Calculated properties

- PtMnSr2O6 [I4/m]: DFT-PBE formation energy per atom -1.82 eV atom⁻¹
- SrMnAs [P63/mmc]: DFT-r2SCAN total magnetic moment per atom 0.00 μB per atom
- CoF3 (cobalt(III) fluoride) [C222_1]: r²SCAN+U formation energy per atom -2.11 eV atom⁻¹ [observed: CoF3 (R-3c): formation enthalpy -187 kcal/mol (single crystal, 298 K)]
- VCr2F6 [P2_1/c]: r²SCAN+U density 3.91 g/cm³
- KP3O8 [P-3]: DFT-HSE06 calculated minimum vertical gap between the valence and conduction bands 7.44 eV
- BeB5P3 [R3m]: DFT-PBE density 2.80 g/cm³, E_compound − E_competing phases 296 meV/atom, atomization energy per atom 5.09 eV atom⁻¹
- SbAsCl5F3 [Cm]: r²SCAN+D4 total magnetic moment per atom 0.00 μB per atom
- Mn2N (dimanganese nitride) [P4/nmm]: DFT-r2SCAN average volume per atom 11.2 A^3/atom